Simulation summary

r2SCAN+rVV10 run on Ba2NiRhBr (space group P-6m2) finished: theoretical density = 6.03 g/cm³, formation energy ΔE_cp relative to the most competing phases = -34 meV/atom, cohesive energy (E_coh) = 4.24 eV/atom, density of states at the Fermi energy = 0.45 per eV per atom
r2SCAN run on Sr3MgNb2O9 (space group P-3m1) finished: theoretical density = 5.32 g/cm³, cohesive energy (E_coh) = 6.24 eV/atom; vs lab value: density = 5.378 g/cm³ (hexagonal perovskite, ceramic, X-ray density)
r2SCAN run on PbMo2O6 (space group P4/mmm) finished: theoretical density = 6.95 g/cm³, formation energy ΔE_cp relative to the most competing phases = 75 meV/atom, cohesive energy (E_coh) = 5.40 eV/atom, density of states at the Fermi energy = 0.26 per eV per atom
r2SCAN run on InPb (space group P-6m2) finished: theoretical density = 9.21 g/cm³, cohesive energy (E_coh) = 2.57 eV/atom, density of states at the Fermi energy = 0.49 per eV per atom
r2SCAN run on BAsF6 (space group R-3) finished: theoretical density = 4.01 g/cm³, formation energy ΔE_cp relative to the most competing phases = 552 meV/atom, cohesive energy (E_coh) = 3.87 eV/atom
r2SCAN+rVV10 run on Cl2Hf2In3N (space group P-3m1) finished: theoretical density = 7.47 g/cm³, formation energy ΔE_cp relative to the most competing phases = 131 meV/atom, cohesive energy (E_coh) = 4.71 eV/atom, density of states at the Fermi energy = 0.34 per eV per atom
r2SCAN+rVV10 run on AuGeSc2Te5 (space group P2/m) finished: theoretical density = 6.01 g/cm³, formation energy ΔE_cp relative to the most competing phases = 98 meV/atom, cohesive energy (E_coh) = 3.94 eV/atom
PBEsol run on AlB2-type zirconium boride finished: theoretical density = 6.20 g/cm³, density of states at the Fermi energy = 0.09 per eV per atom; vs lab value: density = 6.1 g/cm³ (pore-free)